Computed values

crystal & case & functional & remark & result \\
\hline
initially bare α-quartz SiO2(0001), closed by siloxane bridges, after adsorbing 7.0 HBr per nm² & 1.44 nm² cell & r²SCAN+rVV10 & a rebuilt layer, which a real surface needn't reach & avg. Bader partial charge prior to modification, surface Si binding 1 added Br 3.35 e; average Bader charge on surface Si atoms with 1 added Br, after surface modification 3.24 e; average initial length of the Si–O back bonds left unbroken by the modification, for surface Si atoms that bond to 1 added Br 1.605 Å; average length of the unbroken Si–O back bonds after surface modification, for surface Si atoms with 1 added Br attached 1.616 Å \\
hydroxylated monoclinic HfO2(001), with 7.6 bridging OH per nm², after replacing 1.9 OH per nm² by Cl & 1.05 nm² cell & r²SCAN+rVV10 & - & avg. Bader partial charge prior to modification, surface Hf binding 1 added Cl 2.69 e; average Bader charge on surface Hf atoms with 1 added Cl, after surface modification 2.67 e; average initial length of the Hf–O back bonds left unbroken by the modification, for surface Hf atoms that bond to 1 added Cl 2.086 Å; average length of the unbroken Hf–O back bonds after surface modification, for surface Hf atoms with 1 added Cl attached 2.098 Å \\
F-bearing a-Al2O3 + 5.4 HF(ads)/nm² in a rearranged geometry & 1.11 nm² supercell & r²SCAN+rVV10 & a rebuilt layer, which a real surface needn't reach; one patch of a glass that a learned potential made & avg. Bader partial charge prior to modification, surface O binding 1 added H -1.72 e; average Bader charge on surface O atoms with 1 added H, after surface modification -1.53 e; average initial length of the O–Al back bonds left unbroken by the modification, for surface O atoms that bond to 1 added H 1.792 Å; average length of the unbroken O–Al back bonds after surface modification, for surface O atoms with 1 added H attached 1.819 Å \\